DFT results

DFT (r2SCAN) run on amorphous Ga-Zn-O with Ga:Zn = 1:5, O atom (bonded to 1 Ga and 3 Zn; 3.63 Å from the defect) at interstitial H (charge +1; as a hydroxyl; nearest metals Zn at 2.4 Å, Zn at 2.5 Å, Zn at 2.5 Å, Zn at 2.6 Å and Zn at 2.6 Å) (remark: such values missed their lab check; a learned potential made the glass) finished: ¹⁷O quadrupolar coupling constant C_Q = -2.55 MHz, electric field gradient asymmetry parameter = 0.66
r2SCAN with semicore states run on amorphous Ga-Zn oxide (Ga:Zn = 2:1), O atom (bonded to 2 Ga and 1 Zn at 1.83 to 2.14 Å), defect-free, quenched sample 6 (remark: such values missed their lab check; a learned potential made the glass; the sign means little, as η is near 1) finished: ¹⁷O quadrupolar coupling constant C_Q = 3.61 MHz
LAK on r2SCAN geometries run on amorphous In-Ga-O with In:Ga = 2:1, O atom (bonded to 2 In and 1 Ga; to 3 In and 1 Ga without the defect; 3.31 Å from the defect) at an O vacancy holding two H (charge +2; as one H on metal and a hydroxyl; the missing O was bonded to 1 In and 2 Ga; nearest metals Ga at 1.8 Å, Ga at 2.0 Å, In at 2.6 Å, In at 3.3 Å and In at 3.3 Å) (remark: such values missed their lab check; a learned potential made the glass; includes a lasting rearrangement of the glass) finished: ¹⁷O quadrupolar coupling constant C_Q = -3.00 MHz
DFT (r2SCAN) run on a-InGaZnO (In:Ga:Zn = 2:1:2), O atom (bonded to 3 In and 1 Zn; 3.41 Å from the defect) at interstitial H (charge +1; as a hydroxyl; nearest metals Zn at 2.5 Å, Zn at 2.5 Å, Ga at 2.5 Å, In at 2.7 Å and In at 3.2 Å) (remark: such values missed their lab check; a learned potential made the glass) finished: ¹⁷O quadrupolar coupling constant C_Q = 2.42 MHz, electric field gradient asymmetry parameter = 0.33
DFT (r2SCAN) run on a-InGaZnO (In:Ga:Zn = 10:1:1), O atom (bonded to 3 In; 3.50 Å from the defect) at interstitial H (charge +1; as a hydroxyl; nearest metals Ga at 2.4 Å, In at 2.6 Å, In at 2.8 Å, In at 2.9 Å and Zn at 3.2 Å) (remark: such values missed their lab check; a learned potential made the glass; includes a lasting rearrangement of the glass) finished: ¹⁷O quadrupolar coupling constant C_Q = 4.58 MHz, electric field gradient asymmetry parameter = 0.87
LAK on r2SCAN geometries run on a-InGaZnO (In:Ga:Zn = 3:1:1), O atom (bonded to 2 In and 2 Zn; to 1 In and 2 Zn without the defect; 3.33 Å from the defect) at an O vacancy holding one H (charge -1; as H on metal; the missing O was bonded to 2 In and 2 Zn; nearest metals Zn at 1.7 Å, In at 1.9 Å, Zn at 2.2 Å, In at 2.4 Å and Zn at 3.3 Å) (remark: such values missed their lab check; a learned potential made the glass; it may ionize in a larger cell; metals trap two of the electrons, and in HSE06 such forms are almost never as stable as charge +1) finished: ¹⁷O quadrupolar coupling constant C_Q = 3.57 MHz
r2SCAN with semicore states run on a-InGaZnO (In:Ga:Zn = 2:1:1), O atom (bonded to 3 In and 1 Zn at 2.00 to 2.28 Å), melt-quench model no. 8, without defects (remark: such values missed their lab check; a learned potential made the glass) finished: ¹⁷O quadrupolar coupling constant C_Q = 2.71 MHz
LAK on r2SCAN geometries run on a-InGaZnO (In:Ga:Zn = 3:2:1), O atom (neighbours Ga at 1.85 Å (which has 5 O), In at 2.09 Å (5 O), In at 2.12 Å (4 O); 2.53 Å from the defect) at an O vacancy holding one H (charge +1; as H on metal; the missing O was bonded to 2 In, 1 Ga and 1 Zn; nearest metals In at 2.0 Å, In at 2.1 Å, Ga at 2.7 Å, Zn at 2.9 Å and Zn at 3.0 Å) (remark: such values missed their lab check; a learned potential made the glass) finished: ¹⁷O quadrupolar coupling constant C_Q = 4.71 MHz, electric field gradient asymmetry parameter = 0.05
HSE06 on r2SCAN geometries run on amorphous In-Zn-O with In:Zn = 5:1, O atom (bonded to 2 In and 2 Zn; 2.70 Å from the defect) at interstitial H (charge -1; as a hydroxyl; nearest metals Zn at 2.5 Å, Zn at 2.6 Å, In at 2.7 Å, In at 2.7 Å and In at 2.8 Å) (remark: such values missed their lab check; a learned potential made the glass; it may ionize in a larger cell; metals trap two of the electrons, and in HSE06 such forms are almost never as stable as charge +1) finished: ¹⁷O quadrupolar coupling constant C_Q = -1.74 MHz
DFT (r2SCAN) run on amorphous In-Ga oxide (In:Ga = 3:1), O atom (bonded to 3 In and 1 Ga; 3.01 Å from the defect) at interstitial H (charge -1; as H on metal; nearest metals Ga at 1.7 Å, In at 2.3 Å, Ga at 2.9 Å, Ga at 3.2 Å and In at 3.3 Å) (remark: such values missed their lab check; a learned potential made the glass; usually not the lowest form at this charge; the sign means little, as η is near 1) finished: ¹⁷O quadrupolar coupling constant C_Q = -1.64 MHz, electric field gradient asymmetry parameter = 0.94
LAK on r2SCAN geometries run on amorphous In-Ga-O with In:Ga = 1:2, O atom (neighbours Ga at 1.84 Å (which has 4 O), Ga at 1.86 Å (4 O), Ga at 1.99 Å (4 O); H at 2.28 Å; 2.28 Å from the defect) at an O vacancy holding one H (charge +1; as H on metal; the missing O was bonded to 3 Ga; nearest metals Ga at 1.7 Å, Ga at 1.9 Å, Ga at 2.2 Å, In at 3.2 Å and Ga at 3.7 Å) (remark: such values missed their lab check; a learned potential made the glass; includes a lasting rearrangement of the glass) finished: ¹⁷O quadrupolar coupling constant C_Q = 5.90 MHz, electric field gradient asymmetry parameter = 0.20
HSE06 on r2SCAN geometries run on a-InGaZnO (In:Ga:Zn = 1:3:6), O atom (bonded to 2 Ga and 1 Zn; to 2 Ga and 2 Zn without the defect; 3.23 Å from the defect) at an O vacancy (charge +2; the missing O was bonded to 2 Ga and 2 Zn; nearest metals Zn at 2.1 Å, Ga at 2.5 Å, Zn at 2.5 Å, Ga at 3.3 Å and Ga at 3.3 Å) (remark: such values missed their lab check; a learned potential made the glass; includes a lasting rearrangement of the glass) finished: ¹⁷O quadrupolar coupling constant C_Q = 5.43 MHz
LAK on r2SCAN geometries run on a-InGaZnO (In:Ga:Zn = 5:1:6), O atom (bonded to 1 In, 1 Ga and 2 Zn; 3.65 Å from the defect) at interstitial H (charge +1; as a hydroxyl; nearest metals Zn at 2.4 Å, Zn at 2.4 Å, In at 2.6 Å, Ga at 2.7 Å and In at 2.9 Å) (remark: such values missed their lab check; a learned potential made the glass) finished: ¹⁷O quadrupolar coupling constant C_Q = -2.99 MHz
LAK on r2SCAN geometries run on amorphous In-Ga-O with In:Ga = 1:1, O atom (bonded to 3 In; 2.76 Å from the defect) at interstitial H (charge -1; as a hydroxyl; nearest metals Ga at 2.3 Å, In at 2.6 Å, In at 2.7 Å, Ga at 2.7 Å and Ga at 2.7 Å) (remark: such values missed their lab check; a learned potential made the glass; metals trap two of the electrons, and in HSE06 such forms are almost never as stable as charge +1; includes a lasting rearrangement of the glass) finished: ¹⁷O quadrupolar coupling constant C_Q = 5.39 MHz
DFT (r2SCAN) run on amorphous In-Ga-Zn oxide (In:Ga:Zn = 3:1:2), O atom (bonded to 2 Ga and 2 Zn; 3.19 Å from the defect) at an O vacancy holding two H (charge 0; as two H on metals; the missing O was bonded to 2 In, 1 Ga and 1 Zn; nearest metals In at 2.0 Å, In at 2.2 Å, Ga at 2.3 Å, Zn at 2.8 Å and Ga at 3.3 Å) (remark: such values missed their lab check; a learned potential made the glass; includes a lasting rearrangement of the glass) finished: ¹⁷O quadrupolar coupling constant C_Q = -3.96 MHz, electric field gradient asymmetry parameter = 0.77
DFT (r2SCAN) run on amorphous Ga-Zn-O with Ga:Zn = 1:1, O atom (bonded to 2 Ga and 2 Zn; to 1 Ga and 2 Zn without the defect; 1.99 Å from the defect) at an O vacancy holding two H (charge +2; as one H on metal and a hydroxyl; the missing O was bonded to 2 Ga and 1 Zn; nearest metals Ga at 1.5 Å, Zn at 2.4 Å, Ga at 2.5 Å, Zn at 3.1 Å and Zn at 3.3 Å) (remark: such values missed their lab check; a learned potential made the glass) finished: ¹⁷O quadrupolar coupling constant C_Q = -1.77 MHz, electric field gradient asymmetry parameter = 0.75